Calculated properties

compound; space group; case; functional; remark; result
Cr7SbO12; Cm; -; PBE+U; -; maximum atom-resolved spin moment 3.080 μB
BaSrZn2Ge2; P-6m2, no. 187; -; RPBE; doubtful: it includes the strain energy of another functional's geometry; formation enthalpy -0.5 eV/atom
Sr3ZrRuO7; I4mm, no. 107; pressurized to 4 GPa; r2SCAN meta-GGA; -; "a-axis length 4.001 angstrom; lattice constant c 20.53 angstrom; density ρ 5.731 g/cm3; mean NN distance 2.130 angstrom; distance from strontium to the closest atom in its first coordination shell 2.366 angstrom; maximum first-shell Sr–neighbour separation r_max 2.888 angstrom"
In3Al3P4As2; Cm, no. 8; -0.8% (010) biaxial strain; HSE06@PBE; -; calculated energy gap 2.2 eV
TiVMoN3; P3m1, no. 156; pressurized to 6 GPa; DFT (PBEsol); -; relative volume variation -1.716 %
AlInN2; C2/m, no. 12; -; DFT (PBEsol); -; "density ρ 6.628 g/cm3; mean NN distance 2.109 angstrom; a-axis length 16.11 angstrom; unit-cell parameter b 3.092 angstrom; lattice constant c 5.439 angstrom; angle between the a and c axes of the conventional cell 109.6 deg"
Ce3SnO8; P4/mmm, no. 123; -; DFT (PBE); -; volume per atom 13 Å^3/atom
Ga4P2AsSb; I-4, no. 82; +0.8% (110) biaxial strain; GFN1-xTB (tight binding); -; "E_strain 1.176 meV/atom; half-trace of the in-plane stress tensor (compression negative) 0.965 GPa"
K2Li2GeSe4; Fddd, no. 70; -; DFT (PBE); -; "transverse wave speed cT in a polycrystalline solid 1.735 km s⁻¹; ΘD (elastic) 191.7 K"
Ga6AsN5; P31m, no. 157; +1.6% (0001) biaxial strain; DFT (PBE); -; relative change in the (0001) interplanar spacing -0.720 %
In4S3Se3; P2/m; +3% biaxial strain in the (001) plane, other dimensions held; HSE06+D3(BJ)-ATM; -; calculated energy gap 0.9 eV
epsilon-ZrH2; I4/mmm, no. 139; -; DFT (PBEsol); without LO-TO splitting; highest Γ-point phonon frequency 1304 cm⁻¹